Au7Sn2 (space group R-3m) / r2SCAN / ΔE_f 0.06 eV atom⁻¹
PdIn3 (space group Cmcm) / r2SCAN / ΔE_f -0.34 eV atom⁻¹